First-principles data

Compound & Symmetry & System & Theory & Remark & Ionization potential [eV] & measured \\
\hline
trigonal ordered Ga0.5Al0.5N(11-20) surface & P3m1 & 7.9 Å film & PBE & - & 5.68 & - \\
monoclinic ordered AlAs0.75Sb0.25(0 1 0) surface & Cm & 4.1 Å film & PBE & - & 5.48 & - \\
hexagonal TlScS2(11-20) surface & P63/mmc & 9.5 Å film & r²SCAN & - & 4.44 & - \\
rhombohedral ordered CdS0.2Se0.4Te0.4(11-20) surface & R3m & 4.5 Å film & PBEsol & - & 5.72 & - \\
monoclinic NbTaO5(0 1 0) surface & P21/m & 9.6 Å film & PBE & - & 6.22 & - \\
wurtzite cadmium telluride(10-10) surface & - & 4.0 Å film & PBEsol+D3(BJ) & - & 5.44 & CdTe (F-43m): ionisation energy = 5.8 eV \\
rhombohedral GeSb2Se4 & R3m & two-dimensional (2D) nanosheet, 1 layer & rev-vdW-DF2 & doubtful & 5.06 & - \\
α-quartz SiO2 & P3221 & (0001) surface, 12.7 Å film & HSE06@PBE & - & 9.75 & SiO2 (amorphous): ionisation energy = 9.4 eV \\
MgZnO2 & R-3m & (10-10) surface, 4.3 Å film & r²SCAN & - & 4.14 & - \\
monoclinic zirconium oxide(0 0 1) surface & - & 10.6 Å film & LDA & doubtful: the cells may differ in a second way, such as a distortion that only some of them made, so their differences needn't come from the stated change & 7.52 & - \\
rhombohedral ordered In0.8Al0.2P(11-20) surface & R3m & 4.1 Å film & PBEsol & - & 5.52 & - \\
tetragonal ordered Sn0.25Si0.25Ge0.5(1 1 0) surface & I-42d & 6.3 Å film, hydrogen-capped & PBEsol & - & 4.69 & - \\